First-principles data

When the reaction Ta-O-H* + HfCl4 → Ta-O-HfCl3* + HCl (next cycle's ligand exchange; following O-H* + TaCl5 → O-TaCl4* + HCl and then O-TaCl4* + H2O → O-TaCl3(OH)* + HCl and then O-TaCl3(OH)* + H2O → O-TaCl2(OH)2* + HCl and then O-TaCl2(OH)2* + H2O → O-TaCl(OH)3* + HCl and then O-TaCl(OH)3* + H2O → O-Ta(OH)4* + HCl; the grafted Ta is bonded to one O and one OH of the surface) on α-cristobalite SiO$_{2}$(101) with single silanols (one OH per surface Si) at 4.9 per nm² (1.63 nm² slab cell) is calculated with transition-state theory on rev-vdW-DF2//r2SCAN+rVV10 (remark: r2SCAN+rVV10 missed its lab check on barriers; a higher saddle may lie on the way; the products lie above the transition state), the log₁₀ of the first-order rate constant for reaction from the adsorbed state, in s⁻¹, at 100 °C is 1.1, the log₁₀ of the first-order rate constant for reaction from the adsorbed state, in s⁻¹, at 200 °C is 3.6, the log₁₀ of the first-order rate constant for reaction from the adsorbed state, in s⁻¹, at 300 °C is 5.2 and the log₁₀ of the first-order rate constant for reaction from the adsorbed state, in s⁻¹, at 400 °C is 6.3. When the reaction SiHCl(g) → SiHCl* (addition to dangling bonds; the Si atom bridges the two sites) at two neighbouring atoms of a step's edge (bare C and bare C) on H-covered 4H-SiC(0001) with bilayer steps, apart from the reacting sites (2.62 nm² slab cell) is calculated with transition-state theory on r2SCAN+rVV10 (remark: this method missed its lab check on barriers; a spin crossing wasn't calculated), the log₁₀ of the first-order rate constant for reaction from the adsorbed state, in s⁻¹, at 1100 °C is 12.4, the log₁₀ of the first-order rate constant for reaction from the adsorbed state, in s⁻¹, at 1350 °C is 12.4 and the log₁₀ of the first-order rate constant for reaction from the adsorbed state, in s⁻¹, at 1600 °C is 12.5.